DFT results

According to HSE06 (relaxed in HSE06), V_O defect in amorphous InGaZnO4 with a low density of 4.75 g/cm³ (168-atom supercell, sample 4, EF at the CBM, referenced to ½O2) (remark: a learned potential made the glass; not checked against measurements) has a formation energy E^f[X^q] of the lowest-energy site, q = +2 of 2.72 eV.